Computed values

Sn3PbGe4Si4 (space group Cm, monoclinic), -0.5% uniaxial strain along [010]
functional: rev-vdW-DF2
DOS within ~0.4 eV of E_F: 0.065 states/eV per atom

CrWCuGa (space group P4mm), at 12 GPa
functional: DFT-PBE
DOS within ~0.4 eV of E_F: 0.640 states/eV per atom
maximum local spin moment: 1.792 μ_B

BiO2 (space group P4_2/mnm, tetragonal), started as rutile
functional: WC
DOS within ~0.4 eV of E_F: 0.361 states/eV per atom

Hf2NbTi3C6 (space group C2/m, monoclinic), -3.6% biaxial strain in the (001) plane, other dimensions held
functional: DFT-PBEsol
DOS within ~0.4 eV of E_F: 0.208 states/eV per atom

Th2CoN3 (space group Immm, orthorhombic)
functional: DFT (r2SCAN)
DOS within ~0.4 eV of E_F: 0.317 states/eV per atom

Ta5NbN6 (space group Cm, monoclinic)
functional: DFT (r2SCAN)
DOS within ~0.4 eV of E_F: 0.101 states/eV per atom

AuCuSn2 (space group C2/m, monoclinic), -3% uniaxial strain along [001]
functional: DFT-PBEsol
DOS within ~0.4 eV of E_F: 0.369 states/eV per atom

Ti8Mo4CN3 (space group P-3m1), at 16 GPa
functional: DFT-PBEsol
DOS within ~0.4 eV of E_F: 0.802 states/eV per atom

InAl2GaN3Sb (space group P1, triclinic)
functional: DFT (r2SCAN)
DOS within ~0.4 eV of E_F: 0.129 states/eV per atom

FeCoSn2 (space group P6/mmm, hexagonal), +3.6% biaxial strain in the (0001) plane, other dimensions held
functional: DFT-PBEsol
DOS within ~0.4 eV of E_F: 0.900 states/eV per atom
spin polarization near E_F: -10.54 %
maximum local spin moment: 2.210 μ_B

NbMo5N6 (space group C2/m, monoclinic), +3% uniaxial strain along [001], other dimensions held
functional: DFT-PBEsol
DOS within ~0.4 eV of E_F: 0.458 states/eV per atom
strain energy: 19.36 meV/atom
stress along the uniaxial loading direction (positive for tension): 20.19 GPa

Ta2WMoSi8 (space group Cmm2)
functional: DFT (LDA)
DOS within ~0.4 eV of E_F: 0.251 states/eV per atom

Ru2CoNiSi8 (space group Cm)
functional: DFT-PBEsol
DOS within ~0.4 eV of E_F: 0.295 states/eV per atom

MoNbS3Se (space group P-6m2, hexagonal)
functional: PBE+D3(BJ)
remark: doubtful: the average over energy may be far from the value at the Fermi level itself, and can even change the other way
DOS within ~0.4 eV of E_F: 0.369 states/eV per atom

NaLiFe4O6 (space group P-3m1)
functional: DFT-PBE
DOS within ~0.4 eV of E_F: 0.589 states/eV per atom
spin polarization near E_F: -60.84 %
maximum local spin moment: 3.834 μ_B

Hf4Co7Ge6 (space group Im-3m), +1.5% shear strain between [110] and [001]
functional: DFT-PBEsol
DOS within ~0.4 eV of E_F: 0.443 states/eV per atom
strain energy: 1.257 meV/atom
shear stress τ: 1.977 GPa

Ti4V3N7 (space group C2/m, monoclinic), +1% uniaxial strain along [100]
functional: DFT-PBEsol
DOS within ~0.4 eV of E_F: 0.493 states/eV per atom
strain energy: 1.146 meV/atom
stress along the uniaxial loading direction (positive for tension): 4.028 GPa

NbW2MoS8 (space group P3m1, trigonal), at 1 GPa
functional: rVV10
remark: doubtful
DOS within ~0.4 eV of E_F: 0.188 states/eV per atom

HfZrTi4N6 (space group C2, monoclinic), +3.38% shear strain between [001] and [010]
functional: DFT-PBEsol
DOS within ~0.4 eV of E_F: 0.405 states/eV per atom
strain energy: 6.238 meV/atom
shear stress τ: 6.004 GPa

Ti8C5 (space group R-3m, rhombohedral)
functional: DFT-PBEsol
DOS within ~0.4 eV of E_F: 0.489 states/eV per atom

RuIr3Si8 (space group Cmmm, orthorhombic)
functional: DFT-PBEsol
DOS within ~0.4 eV of E_F: 0.429 states/eV per atom

IrCu3Al8 (space group C222), +1% biaxial strain in the (001) plane
functional: SCAN
DOS within ~0.4 eV of E_F: 0.374 states/eV per atom

Nb2WMoS8 (space group Pmm2), +3% biaxial strain in the (010) plane
functional: DFT (LDA)
DOS within ~0.4 eV of E_F: 0.399 states/eV per atom

CoNi3Si8 (space group P4/mmm, tetragonal)
functional: DFT (r2SCAN)
DOS within ~0.4 eV of E_F: 0.154 states/eV per atom